DFT (PBEsol) gives cubic barium metatitanate a calculated band gap of 1.73 eV. As measured, it has a band gap of 3.41 eV (thermal gap from high-temperature equilibrium conductivity (above 600 C), conductivity minimum vs PO2).

SCAN predicts that hexagonal Ba2CuTe3 (P-6, no. 174) has a density of states within about 0.2 eV of the Fermi level of 0.950 states/eV per atom.